Computed values

## isolated slab with 10 metal-atom layers built from bulk P42/nmc Hf0.5Zr0.5O2 in the (112) orientation, indexed with a = 3.6 Å, b = 3.6 Å, c = 5.2 Å, alternating Hf/Zr layers, no adsorbates
r2SCAN+rVV10 results
remark: not checked against measurements; it may have no barrier to the lower form; only metastable; the k-mesh can miss a band edge
electron affinity E_vac − E_C (bulk E_C, avg. of both faces): 2.39 eV